Calculated properties

Task: estimate the r2SCAN meta-GGA result for a Ga atom (bonded to 5 O; 3.52 Å from the defect) at an O vacancy holding one H (charge -1; as H on metal; the missing O was bonded to 1 In and 2 Zn; nearest metals Zn at 1.7 Å, Zn at 1.9 Å, In at 2.3 Å, Ga at 3.3 Å and Ga at 3.7 Å) in amorphous phase of In-Ga-Zn-O with 1:2:1 cation stoichiometry (remark: such values missed their lab check; a learned potential made the glass; metals trap two of the electrons, and in HSE06 such forms are almost never as stable as charge +1).
Answer: quadrupole coupling C_Q of ⁷¹Ga 11.4 MHz and field-gradient asymmetry η 0.82

Q: What does HSE06 on r2SCAN geometries give for a Ga atom (bonded to 5 O; 2.65 Å from the defect) at an O vacancy with one H 2.4 Å away (charge -1; as H on metal; the missing O was bonded to 4 Ga; the metals nearest to the vacant site are Ga at 1.2 Å, Ga at 1.5 Å, Ga at 3.2 Å, Ga at 3.4 Å and Ga at 3.4 Å) in amorphous Ga2O3 (remark: such values missed their lab check; a learned potential made the glass; metals trap two of the electrons)?
A: The quadrupole coupling C_Q of ⁷¹Ga is 23.3 MHz.

Task: estimate the r2SCAN with semicore states result for a Ga atom (bonded to 5 O at 1.86 to 2.35 Å) in amorphous In-Ga oxide (In:Ga = 2:1) (defect-free, quenched sample 7) (remark: such values missed their lab check; a learned potential made the glass).
Answer: quadrupole coupling C_Q of ⁷¹Ga 21.1 MHz

Q: What does HSE06 on r2SCAN geometries give for a Ga atom (bonded to 5 O; 3.89 Å from the defect) at an O vacancy holding one H (charge +1; as H on metal; the missing O was bonded to 2 Ga and 1 Zn; nearest metals Zn at 1.6 Å, Ga at 1.7 Å, Ga at 3.1 Å, Ga at 3.1 Å and Ga at 3.3 Å) in amorphous phase of In-Ga-Zn-O with 1:4:1 cation stoichiometry (remark: such values missed their lab check; a learned potential made the glass)?
A: The quadrupole coupling C_Q of ⁷¹Ga is -14.0 MHz.

Task: estimate the r2SCAN meta-GGA result for a Ga atom (bonded to 4 O; 3.65 Å from the defect) at an O vacancy (charge +2; the missing O was bonded to 2 Ga and 2 Zn; nearest metals Ga at 2.1 Å, Ga at 2.3 Å, Zn at 2.4 Å, Zn at 2.7 Å and Ga at 3.6 Å) in gallium zinc oxide (amorphous, 2 Ga per 1 Zn) (remark: such values missed their lab check; a learned potential made the glass).
Answer: quadrupole coupling C_Q of ⁷¹Ga 14.4 MHz and field-gradient asymmetry η 0.84

Task: estimate the r2SCAN meta-GGA result for a Ga atom (bonded to 4 O; 2.59 Å from the defect) at interstitial H (charge -1; as a hydroxyl; nearest metals Zn at 2.3 Å, Zn at 2.5 Å, Ga at 2.6 Å, Ga at 2.6 Å and Zn at 2.7 Å) in amorphous In-Ga-Zn oxide (In:Ga:Zn = 1:3:6) (remark: such values missed their lab check; a learned potential made the glass; it may ionize in a larger cell; metals trap two of the electrons, and in HSE06 such forms are almost never as stable as charge +1).
Answer: quadrupole coupling C_Q of ⁷¹Ga -18.1 MHz and field-gradient asymmetry η 0.89

Task: estimate the LAK on r2SCAN geometries result for a Ga atom (bonded to 4 O at 1.77 to 1.90 Å) in amorphous In-Ga oxide (In:Ga = 1:1) (defect-free, quenched sample 5) (remark: such values missed their lab check; a learned potential made the glass).
Answer: quadrupole coupling C_Q of ⁷¹Ga 25.4 MHz

Q: What does r2SCAN with semicore states give for a Ga atom (bonded to 4 O at 1.83 to 1.86 Å) in gallium zinc oxide (amorphous, 5 Ga per 1 Zn) (sample 8, generated by quenching, no defect introduced) (remark: such values missed their lab check; a learned potential made the glass)?
A: The quadrupole coupling C_Q of ⁷¹Ga is 10.7 MHz.

Task: estimate the LAK on r2SCAN geometries result for a Ga atom (bonded to 4 O at 1.80 to 1.90 Å) in amorphous In-Ga-Zn oxide (In:Ga:Zn = 2:3:1) (defect-free, quenched sample 5) (remark: such values missed their lab check; a learned potential made the glass).
Answer: quadrupole coupling C_Q of ⁷¹Ga -15.2 MHz

Task: estimate the HSE06 on r2SCAN geometries result for a Ga atom (bonded to 4 O; 3.98 Å from the defect) at an O vacancy (charge +2; the missing O was bonded to 4 Zn; nearest metals Zn at 1.9 Å, Zn at 2.1 Å, Zn at 2.4 Å, Zn at 3.0 Å and Zn at 3.3 Å) in gallium zinc oxide (amorphous, 1 Ga per 2 Zn) (remark: such values missed their lab check; a learned potential made the glass).
Answer: quadrupole coupling C_Q of ⁷¹Ga -11.9 MHz

Q: What does HSE06 on r2SCAN geometries give for a Ga atom (bonded to 5 O; 3.89 Å from the defect) at interstitial H (charge -1; as H on metal; nearest metals In at 1.8 Å, In at 2.0 Å, Ga at 2.8 Å, Ga at 2.8 Å and In at 3.2 Å) in indium gallium oxide (amorphous, 1 In per 5 Ga) (remark: such values missed their lab check; a learned potential made the glass; usually not the lowest form at this charge; includes a lasting rearrangement of the glass)?
A: The quadrupole coupling C_Q of ⁷¹Ga is 25.3 MHz.

Task: estimate the r2SCAN meta-GGA result for a Ga atom (bonded to 5 O; 3.94 Å from the defect) at an O vacancy (charge 0; the missing O was bonded to 2 In, 1 Ga and 1 Zn; nearest metals Ga at 2.2 Å, Zn at 2.2 Å, In at 2.3 Å, In at 2.6 Å and In at 3.0 Å) in amorphous phase of In-Ga-Zn-O with 2:1:1 cation stoichiometry (remark: such values missed their lab check; a learned potential made the glass; includes a lasting rearrangement of the glass).
Answer: quadrupole coupling C_Q of ⁷¹Ga 9.7 MHz and field-gradient asymmetry η 0.45

Q: What does HSE06 on r2SCAN geometries give for a Ga atom (bonded to 4 O; 3.65 Å from the defect) at an O vacancy with one H 2.3 Å away (charge -1; as H on metal; the missing O was bonded to 3 In and 1 Ga; the metals nearest to the vacant site are In at 1.9 Å, In at 1.9 Å, Ga at 2.1 Å, In at 2.6 Å and Ga at 3.6 Å) in amorphous InGaZnO4 (remark: such values missed their lab check; a learned potential made the glass; it may ionize in a larger cell; metals trap two of the electrons, and in HSE06 such forms are almost never as stable as charge +1)?
A: The quadrupole coupling C_Q of ⁷¹Ga is 11.9 MHz.

Task: estimate the r2SCAN with semicore states result for a Ga atom (bonded to 5 O at 1.85 to 2.28 Å) in indium gallium oxide (amorphous, 3 In per 1 Ga) (sample 6, generated by quenching, no defect introduced) (remark: such values missed their lab check; a learned potential made the glass; the sign means little, as η is near 1).
Answer: quadrupole coupling C_Q of ⁷¹Ga 19.7 MHz

Task: estimate the LAK on r2SCAN geometries result for a Ga atom (bonded to 4 O; 3.99 Å from the defect) at an O vacancy holding one H (charge -1; as H on metal; the missing O was bonded to 2 Ga and 2 Zn; nearest metals Ga at 1.1 Å, Ga at 1.7 Å, Zn at 2.3 Å, Zn at 2.4 Å and Zn at 3.5 Å) in gallium zinc oxide (amorphous, 1 Ga per 1 Zn) (remark: such values missed their lab check; a learned potential made the glass; metals trap two of the electrons).
Answer: quadrupole coupling C_Q of ⁷¹Ga 20.2 MHz

Q: What does HSE06 on r2SCAN geometries give for a Ga atom (bonded to 4 O; 3.29 Å from the defect) at interstitial H (charge -1; as a hydroxyl; nearest metals Ga at 2.4 Å, Ga at 2.5 Å, In at 2.6 Å, In at 2.9 Å and Ga at 3.3 Å) in amorphous phase of In-Ga-Zn-O with 3:2:1 cation stoichiometry (remark: such values missed their lab check; a learned potential made the glass; metals trap two of the electrons, and in HSE06 such forms are almost never as stable as charge +1)?
A: The quadrupole coupling C_Q of ⁷¹Ga is -9.8 MHz.